the reaction BHCl* → BH* + Cl* on Rh(100) was studied in rev-vdW-DF2, where its B-Cl separation at the saddle point for the dissociating bond equals 2.25 angstrom, its magnitude of the TS imaginary frequency with the slab atoms held fixed equals 187 cm-1, its Q_ads^TS (Bader, net) equals -0.07 e and its ZPE correction to E_a,fwd equals -0.01 eV.